Computed values

According to BEEF-vdW on rev-vdW-DF2 geometries, an ordered monolayer of the phosphonic acid C4H11O3P (R-PO(OH)2 → RPO3H* + ½ H2, R = butyl) on pristine Cu(111) (5.21 molecules per nm², 2 per cell) (remark: not checked against measurements) has a reaction energy per molecule (from the uncoated surface and the gas, negative if favourable) of -0.94 eV and a work function of the uncoated surface of 4.99 eV.